Computed values

## Al(111) (clean surface), C atom (in CH2; bonded to 2 H, and to 2 Al of the surface) of the adsorbed product of the step Me* → CH2* + H* (earlier: Me is adsorbed alone), surface coverage 0.91 nm⁻²
r2SCAN ΔSCF on r2SCAN+rVV10 geometries results
remark: not checked against measurements; the product may have lower forms
XPS chemical shift of C 1s vs. C bonded to 4 H in CH4(g) (adsorbate-free surface work function added): -4.31 eV
carbon 1s chemical shift (initial-state part, relative to carbon bonded to 4 H in CH4 vapour, after adding the work function of the surface without adsorbates): 0.16 eV
final-state (FS) term of the C 1s CLS (ref. C bound to 4 H in CH4 gas, adsorbate-free surface WF added): -4.47 eV

## bare Ir(111), reaction OMe* → H2C=O* + H* (ligand's decomposition on a metal; following MeOH → OMe* + H), 1.02 nm² cell
rev-vdW-DF2//r2SCAN+rVV10 results
energy barrier: 0.26 eV
energy barrier of the reverse step: 0.20 eV

## lithium and hafnium co-doped zinc blende GaN, 12.5 at.% Li and 25 at.% Hf on the cation sublattice, relaxed lattice parameters and positions (zero stress), one Ga30Hf12Li6N48 SQS, no configurational averaging
LDA results
remark: not checked against measurements
lattice constant a: 4.574 Å

## aminated monoclinic HfO2(001), with 3.8 bridging NH2 and 3.8 bridging OH per nm², F atom (bonded to B) of intact adsorbed BF3, coverage 0.95 per nm²
r2SCAN on r2SCAN+rVV10 geometries results
remark: the surface is metastable, as it has a lower form
Bader effective charge of fluorine in the ground state: -0.85 e
QTAIM charge of F in the presence of the core hole, including the hole's charge: 0.00 e
increase in the adsorbate's Bader electron population with the core hole (an overestimate of the charge transfer): 0.13

## interface-adjacent O vacancy for o-HfO2(100) on a-Al2O3, 1.0 Å from interface 2 in a-Al2O3, coordinated by 2 Al and 1 Hf
HISS results
remark: one site in one model; the same calculation in HSE06 missed its lab check
trap energy above the o-HfO2 valence band maximum, +1/0 transition: 4.54 eV

## bare W(110), surface W atom (bonded to 10 W, and to Co of the adsorbate; level with the adsorbate-free surface's top heavy atom; one of 3 alike) beside the adsorbed product of the step Co(C5H5)(CO)* → Co(C5H5)* + CO* (earlier: CoCp(CO)2 dissociates at its bond to CO), coverage 0.88 per nm²
r2SCAN+rVV10 results
remark: the product may have lower forms
minimum W–W bond length: 2.71 Å
longest W–W bond: 3.19 Å
d(W–Co_ads): 2.80 Å

## aqueous cleavage of the Si-P bond of SiH2(OH)-PH2 (a cluster model of phosphorus-doped silicon) by acid hydrolysis with H3O⁺, reactants plus 3 explicit H2O, etchant conc. 1 M, direct non-adduct route
DLPNO-CCSD(T)/CBS//B3LYP-D4 plus ωB97M-V/SMD solvation results
remark: this method missed its lab check; the change with temperature is unreliable; probably too high, as the hydronium must stay beside the bond
decadic logarithm of the Eyring–Polanyi rate per bond in s⁻¹ at 80 °C with etchant at 1 mol dm⁻³: -0.4
decadic logarithm of the Eyring–Polanyi rate per bond in s⁻¹ at 160 °C with etchant at 1 mol dm⁻³: 0.4

## InGaZnO4 (amorphous, quench rate = 3 K/ps), In atom (neighbours O at 2.01, 2.02, 2.12, 2.33 and 2.43 Å; nearest metal In at 3.14 Å; 3.89 Å from the defect) at interstitial H (charge +1; as a hydroxyl; nearest metals Ga at 2.3 Å, Ga at 2.6 Å, In at 2.8 Å, Zn at 2.9 Å and In at 3.0 Å)
HSE06 ΔSCF on r2SCAN geometries results
remark: not checked against measurements; a learned potential made the glass; includes a lasting rearrangement of the glass; without the cell's charged background, about 0.2 eV higher per unit of positive charge
core-electron binding energy shift ΔCEBE of In 3d from the In mean in the defect-free film: -0.06 eV